brownmillerite GaScSr2O5, at T = 300 K by DFT-r2SCAN => frequency below which heat is carried (50%) 57 cm-1, frequency below which heat is carried (90%) 334 cm-1
monoclinic lanthanum cobalt oxide (LaCo3O6) (space group C2/m), at T = 600 K by r2SCAN+U => frequency below which heat is carried (50%) 210 cm-1, frequency below which heat is carried (90%) 352 cm-1
cubic Ca4LiB3N6 (space group Im-3m), at T = 600 K by DFT-r2SCAN => frequency below which heat is carried (50%) 109 cm-1, frequency below which heat is carried (90%) 229 cm-1
Rh2O3(II)-type alumina, at T = 600 K by DFT-r2SCAN => frequency below which heat is carried (50%) 170 cm-1, frequency below which heat is carried (90%) 455 cm-1